the complex of ZrH2Cl2 with SiH3Cl formed when ZrHCl3 and SiH4 exchange ligands in the gas phase (singlet spin state) was studied in r2SCAN-D4//ωB97X-D3(BJ) (remark: not checked against measurements), where its enthalpy at 298 K relative to the separated reactants equals 94.8 kJ/mol. Within r2SCAN-D4//ωB97X-D3(BJ), the encounter complex for gas-phase conversion of HfH2(CH3O)2 and AlH3 into HfH3(CH3O) and AlH2(CH3O) by ligand exchange (singlet spin state) (remark: not checked against measurements) is found to have an enthalpy at 298 K relative to the separated reactants of -160.8 kJ/mol. Within ωB97M-V//ωB97X-D3(BJ), the reactant complex of the gas-phase abstraction Rh(EtCp)(cod) + OH → Rh(cyclo[C(CHCH3)CHCHCHCH])(cod) + H2O (doublet; cod: 1,5-cyclooctadiene) (remark: not checked against measurements) is found to have an enthalpy at 298 K relative to the separated reactants of -68.0 kJ/mol. Within ωB97M-V//ωB97X-D3(BJ), the reactant complex of the gas-phase reaction Hf(CH3CH(CH3)O)4 + SiH3NHSiH3 → Hf(CH3CH(CH3)O)3(N(SiH3)2) + CH3CH(CH3)OH (singlet; second reactant: a molecular model of an imide bridge; surface modeled: silicon nitride) (remark: not checked against measurements) is found to have an enthalpy at 298 K relative to the separated reactants of -64.4 kJ/mol. Within ωB97M-V//ωB97X-D3(BJ), an intermediate of the gas-phase ligand exchange Ir(acac)(cod) + SiH(CH3)3 → IrH(cod) + Si(CH3)3(OC(CH3)(CHC(CH3)(O))) (singlet, whose only reacting bonds are the old Ir-O and the new Ir-H; acac: acetylacetonate, cod: 1,5-cyclooctadiene) (remark: not checked against measurements) is found to have an enthalpy at 298 K relative to the separated reactants of -37.5 kJ/mol. Within ωB97M-V//ωB97X-D3(BJ), the reactant complex of the gas-phase abstraction Ir(EtCp)(CO)2 + H → Ir(cyclo[C(CH2CH2)CHCHCHCH])(CO)2 + H2 (S = 1/2) (remark: not checked against measurements) is found to have an enthalpy at 298 K relative to the separated reactants of -108.0 kJ/mol. Within PW6B95-D3(BJ)//ωB97X-D3(BJ), an intermediate of the gas-phase oxidative addition Ir(C2H4)(acac) + CH4 → IrH(C2H4)(acac)(CH3) (singlet, with both the old and the new bonds; acac: acetylacetonate) (remark: not checked against measurements) is found to have an enthalpy at 298 K relative to the separated reactants of -68.5 kJ/mol. Within PW6B95-D3(BJ)//ωB97X-D3(BJ), the reactant complex of the gas-phase ligand exchange Mo((CH3)3CN)2Cl2 + SiH3N(CH3)2 → Mo((CH3)3CN)2(N(CH3)2)Cl + SiH3Cl (singlet spin state) (remark: not checked against measurements) is found to have an enthalpy at 298 K relative to the separated reactants of -50.1 kJ/mol.